DFT results

When Hf2PbSnO6 in Amm2 is calculated with vdW-DF, the mean atomic volume is 15 Å3/atom.
When NbTaNa2O6 in R-3 is calculated with MACE-MPA-0 (machine-learned potential), the stiffness matrix element C44 is 24.09 GPa, the Poisson's ratio (Hill) is 0.327, the v_L (polycrystal) is 6.020 km s⁻¹, the transverse elastic wave velocity in the polycrystal is 3.052 km s⁻¹ and the Debye temperature from elastic constants is 441.1 K.
We ran DFT-PBE on GaInS2 in P-6m2 and found that its m_e* is 0.16 m_e.
We ran DFT-PBE on Sr6SnPbO2 in P4/mmm (P4/mmm order with 33% unlike pairs) and found that its mean atomic volume is 28 Å3/atom.